Simulation summary

one Cu atom on free-standing monolayer 1H-WSe2 with two Se vacancies, one in each face and as close as they can be | r2SCAN+rVV10 (remark: this method missed its lab check) | E_ads at the most favorable site, referenced to the isolated atom, positive for binding: 2.94 eV | saddle-point energy for passing through, measured from the free-atom limit: -0.59 eV | adsorption energy at the most stable site relative to bulk Cu, negative if more stable than the bulk: 1.20 eV | transition-state energy for passing through the sheet, relative to bulk Cu: 3.55 eV | energy at the most stable site relative to an adatom on the pristine sheet: -1.61 eV | transition-state energy of through-layer migration, adatom on the pristine layer as reference: 0.74 eV
one Ag atom on free-standing monolayer 1H-MoS2 with Nb in place of one Mo | RPBE on r2SCAN+rVV10 geometries (remark: the same calculation in r2SCAN+rVV10 missed its lab check) | E_ads at the most favorable site, referenced to the isolated atom, positive for binding: 1.39 eV | saddle-point energy for passing through, measured from the free-atom limit: 6.06 eV | energy at the most stable site relative to an adatom on the pristine sheet: -1.23 eV | transition-state energy of through-layer migration, adatom on the pristine layer as reference: 6.21 eV